DFT results

Na4Ni2Si23 (space group P42/mmc) by hybrid DFT (HSE06) -> volume 18.5 Å³ per atom
cubic HfK2O6Re (space group #225) by vdW-DF-cx -> volume 12.8 Å³ per atom
monoclinic ordered BeSnAs1.5P0.5 (space group #5) by DFT (r2SCAN) -> volume 21.6 Å³ per atom
triclinic C10H17 (space group #2) by HSE06+D3 -> volume 7.9 Å³ per atom
triclinic HgO3V (space group #2) by DFT (r2SCAN) -> volume 14.8 Å³ per atom
tetragonal Cu3H3NiPd3 (space group #107) by r2SCAN+rVV10 -> volume 9.6 Å³ per atom
rhombohedral Ag3InO6 (space group #166) by DFT (r2SCAN) -> volume 15.4 Å³ per atom
LiMg2Ag (space group Fm-3m) by DFT (r2SCAN) -> volume 18.3 Å³ per atom
rhombohedral Ge2La2S4Sr3 (space group #166) by r2SCAN+rVV10 -> volume 26.0 Å³ per atom
rhombohedral PtSbTe3 (space group #166) by r2SCAN+D4 -> volume 27.5 Å³ per atom
monoclinic BaCa2Ge2N6Sr2 (space group #12) by DFT (r2SCAN) -> volume 16.9 Å³ per atom
triclinic Ba3O8Ti3 (space group #2) by r2SCAN+U -> volume 14.2 Å³ per atom
cubic HfRb8S4 (space group #216) by r2SCAN+rVV10 -> volume 49.0 Å³ per atom
hexagonal ditungsten trinitride by rev-vdW-DF2 -> volume 11.3 Å³ per atom
LiFeP (space group P4/nmm) by DFT (r2SCAN) -> volume 14.0 Å³ per atom
triclinic Br3F13Sr2 (space group #2) by PBE0 -> volume 20.4 Å³ per atom